First-principles data

formula & case & functional & remark & ΔEf at -2% biaxial strain in the (001) plane, lowest-energy defect orientation, q = +1, EF = E_VBM [meV] \\
\hline
cubic diamond (C) & substitutional Mg next to H in an interstitial position (Mg_C–Hᵢ), charge-state-specific ground-state geometry & HSE06 hybrid DFT & the spin is unsure; it may have changed its form & 1432 \\